Computed values

We ran DFT-PBEsol on HgZnTe2 [P-4m2] (+1.5% biaxial strain in the (001) plane) (remark: without LO-TO splitting) and found that its top zone-centre optical mode is 170 1/cm.
When MgNi2Ga [P4/mmm] (on the lattice of MgPd2Ga) is calculated with SOGGA, the net magnetization is 0.0 μ_B/atom.